First-principles data

r²SCAN+rVV10 predicts that SiHMe3 adsorbed on GaN(0001), with NH2 on three in four of the top Ga atoms and NH3 on the rest (intact molecule, surface coverage 0.95 nm^-2) (remark: the slab has an unscreened polarization field) has a d$_{min}$(H_ads···H_surf), nonbonded of 2.26 angstrom.